Calculated properties

Within MACE-MPA-0+D3(BJ) (machine-learned potential), Mg2Zn4Se3Te3 (P3m1) is found to have an enthalpy of formation of -0.66 eV per atom.